First-principles data

compound & symmetry & case & functional & constant-relaxation-time thermoelectric power for 10²⁰ electrons/cm³ at 300 K [μV K⁻¹] & p-type Seebeck coefficient S (CRTA, p = 10²⁰ cm⁻³, T = 300 K) [μV K⁻¹] \\
\hline
cubic potassium hexabromopalladate(IV) (K$_{2}$PdBr$_{6}$) & Fm$\bar{3}$m & temperature: 300, doping: 20 & a constant relaxation time in r2SCAN & -107 & 300 \\
trigonal ordered K$_{0.5}$Li$_{0.5}$HgAs & P$\bar{3}$m1 & temperature: 300, doping: 20 & a constant relaxation time in r2SCAN with spin-orbit coupling & -46 & 41 \\
LiSnTb₃Te₃ & Pm-3m, cubic & temperature: 300, doping: 20 & a constant relaxation time in r2SCAN with spin-orbit coupling & -58 & 26 \\
BaCaGe & P4/nmm & temperature: 300, doping: 20 & a constant relaxation time in r2SCAN with spin-orbit coupling & -48 & 139 \\
tetragonal Bi$_{2}$Ni$_{2}$ZrMg & I$\bar{4}$2d & temperature: 300, doping: 20 & a constant relaxation time in r2SCAN with spin-orbit coupling & -209 & 91 \\
CaTbBiTe & P4/mmm & temperature: 300, doping: 20 & a constant relaxation time in PBEsol with spin-orbit coupling & -13 & -1 \\
tetragonal CuSrN & P4$_{2}$/mmc & temperature: 300, doping: 20 & a constant relaxation time in r2SCAN with spin-orbit coupling & -35 & 96 \\
NaGeAs & R3m & temperature: 300, doping: 20 & a constant relaxation time in r2SCAN with spin-orbit coupling & -122 & 146 \\